Simulation summary

PtRbP in P-6m2
functional: r2SCAN+rVV10
density of states at the Fermi energy: 0.78 per eV per atom

SnFeCo2O6 in R3
functional: r2SCAN+U
E_above_hull: 84 meV atom⁻¹
theoretical density: 6.25 g/cm³
energy of formation including the spin-orbit interaction: -1.522 eV per atom

ScBiLaO2 in Cmcm
functional: DFT-r2SCAN
distance between the nearest scandium and oxygen atoms: 2.07 Å
distance between the nearest lanthanum and oxygen atoms: 2.39 Å
distance between the nearest lanthanum and bismuth atoms: 3.45 Å

CeFeP2O8 in P-3
functional: r2SCAN+U
largest local spin moment inside an integration sphere: 4.08 μ_B

Ti5InS8 in C2/m
functional: DFT-r2SCAN
V/N: 18.8 Å3/atom

MgHf2N3 in Pnma
functional: DFT-r2SCAN
unscreened plasma frequency: 4.89 eV
√⟨v_F²⟩: 8.08 ×10⁵ m/s
ρλ: 17.6 ×10⁻¹⁶ Ω m²
lowest plasma frequency ωp: 4.07 eV
ωp,max: 6.11 eV
best-axis ρλ: 12.0 ×10⁻¹⁶ Ω m²

PuKSiSe4 in P-1
functional: r2SCAN+rVV10
calculated smallest direct gap: 0.76 eV
calculated band gap with SOC: 0.61 eV

Au5AgNb4 in P4/mmm
functional: DFT-r2SCAN
450 nm reflectance: 50 %
550 nm reflectance: 61 %
633 nm reflectance: 64 %
650 nm reflectance: 65 %

Fe4Rh5In in P4/mmm
functional: DFT-r2SCAN
unscreened plasma frequency: 3.17 eV
√⟨v_F²⟩: 3.04 ×10⁵ m/s
ρλ: 19.1 ×10⁻¹⁶ Ω m²
lowest plasma frequency ωp: 0.49 eV
ωp,max: 3.87 eV
best-axis ρλ: 12.9 ×10⁻¹⁶ Ω m²

Ca7Sr16Ba6 in I4/mmm
functional: DFT-r2SCAN
distance between the nearest strontium and calcium atoms: 3.84 Å
distance between the nearest barium and strontium atoms: 4.52 Å

C16H28CuN4O14 in P-1
functional: r2SCAN+rVV10
hole mass mh at 3° off the b-axis: 3.1 m₀

MoGdC2 in Pnma
functional: DFT-r2SCAN
density of states at the Fermi energy: 0.32 per eV per atom

Al2ZnAu4Mg in R-3m
functional: DFT-r2SCAN
imaginary part of the interband dielectric function at 0.5 eV: 57
imaginary part of the interband dielectric function at 0.75 eV: 24
imaginary part of the interband dielectric function at 1 eV: 21
imaginary part of the interband dielectric function at 1.25 eV: 27
imaginary part of the interband dielectric function at 1.5 eV: 34
imaginary part of the interband dielectric function at 2 eV: 24

SnY in Cmcm
functional: DFT-r2SCAN
C_abs/V of a small sphere in water (400–700 nm): 13 μm²/μm³
C_abs/V of a small sphere in water (700–1350 nm): 7.5 μm²/μm³

Ni4Ti3Sc in R-3m
functional: DFT-r2SCAN
Js: 0.12 T
spin polarization at the Fermi level: 24 %

V2O3 in P1
functional: r2SCAN+U
electron effective mass for density of states calculations: 11 m₀
300 K effective density of conduction-band states NC: 8.5e+20 per cm³
energy separation to the next conduction band of the same spin: 0.02 eV
effective mass of a hole (m*h): 17 m₀
DOS effective mass m*_DOS (holes): 13 m₀
effective density of states for holes at T = 300 K: 1.2e+21 per cm³

IrHgTlF6 in P-31c
functional: r2SCAN shifted to the HSE06 gap
refractive index at 589 nm (E ⊥ c): 2.34
refractive index nc at 589 nm: 1.74

La2SnN in Cccm
functional: r2SCAN+rVV10
⟨q_Bader⟩(La): 1.53 e
⟨q_Bader⟩(Sn): -1.35 e
⟨q_Bader⟩(N): -1.71 e

PtSr2Ba2 in C2/m
functional: r2SCAN+rVV10
distance between the nearest strontium and platinum atoms: 2.98 Å
distance between the nearest barium and platinum atoms: 3.03 Å

Ni4MnGe in C2/m
functional: DFT-r2SCAN
absolute value of eQV_zz/h at the germanium nucleus: 6.56 MHz
max. NQR freq. (Ge): 1.08 MHz

CoSrSi2 in Cmcm
functional: DFT-r2SCAN
EFG tensor eigenvalue Vzz for Sr: -6.54 ×10²¹ V/m²
asymmetry parameter of the electric field gradient at Sr: 0.80
absolute value of eQV_zz/h at the strontium nucleus: 48.2 MHz
max. NQR freq. (Sr): 7.61 MHz
EFG tensor eigenvalue Vzz for Co: -3.01 ×10²¹ V/m²
asymmetry parameter of the electric field gradient at Co: 0.52

NpAg2Rb2Se4 in C2/m
functional: r2SCAN+rVV10
E_above_hull: 0.0 meV atom⁻¹
crystal binding energy relative to isolated atoms: 3.81 eV per atom
theoretical density: 6.25 g/cm³
energy of formation including the spin-orbit interaction: -1.172 eV per atom

AlCs2F5 in Pmn2_1
functional: r2SCAN shifted to the HSE06 gap
refractive index n (λ → ∞): 1.46
optical dielectric constant: 2.12
real refractive index (589 nm): 1.46
zero-frequency electronic birefringence Δn(0): 0.001
Δn at 589 nm: 0.001
νd: 96

C7H6Cl2OS in P2_12_12_1
functional: r2SCAN+rVV10
electron effective mass for density of states calculations: 4.2 m₀
300 K effective density of conduction-band states NC: 2.2e+20 per cm³
energy difference between the first and second conduction bands: 0.00 eV
effective mass of a hole (m*h): 4.3 m₀
DOS effective mass m*_DOS (holes): 5.3 m₀
effective density of states for holes at T = 300 K: 3.1e+20 per cm³

Y2MnRu2 in Immm
functional: DFT-r2SCAN
closest Ru–Ru contact distance: 2.52 Å
distance between the nearest manganese and ruthenium atoms: 2.62 Å
distance between the nearest yttrium and ruthenium atoms: 2.93 Å

K2NaI3 in Immm
functional: r2SCAN shifted to the HSE06 gap + SOC
refractive index n (λ → ∞): 1.76
optical dielectric constant: 3.11
real refractive index (589 nm): 1.81
zero-frequency electronic birefringence Δn(0): 0.002
Δn at 589 nm: 0.002
νd: 25

Rb3Li3Sb2 in R-3m
functional: r2SCAN+rVV10 shifted to the HSE06 gap
refractive index at 589 nm (E ⊥ c): 3.23
refractive index nc at 589 nm: 3.03

AcDy2Tl3Te6 in C2/m
functional: r2SCAN+rVV10 shifted to the HSE06 gap
refractive index n (λ → ∞): 2.94
optical dielectric constant: 8.65
real refractive index (589 nm): 3.41
zero-frequency electronic birefringence Δn(0): 0.051
Δn at 589 nm: 0.066
lowest photon energy with direct absorption coefficient α_dir ≥ 1 μm⁻¹: 2.31 eV

PtNi2Ag2O6 in C2/m
functional: r2SCAN+U
Ag-projected spin moment magnitude from a calculation with spin-orbit coupling: 0.17 μ_B
Ni-projected spin moment magnitude from a calculation with spin-orbit coupling: 1.45 μ_B
net spin magnetisation including spin-orbit coupling: 2.04 μB per formula unit

FeBiSr2O6 in Fm-3m
functional: r2SCAN+U
calculated electronic band gap: 0.74 eV

Zn2Au3Y in P6_3/mmc
functional: DFT-r2SCAN
DOS at EF with SOC: 0.30 per eV per atom

Sn2Ni3Y in P-62m
functional: DFT-r2SCAN
remark: metallic, and in good metals electrons carry most of the heat
ratio of bulk modulus to shear modulus: 2.91
longitudinal sound velocity: 4.59 km/s
shear wave velocity: 2.23 km/s
Debye sound velocity vD: 2.50 km/s
Debye temperature θD: 289 K
lower limit of lattice thermal conductivity: 0.75 W/m·K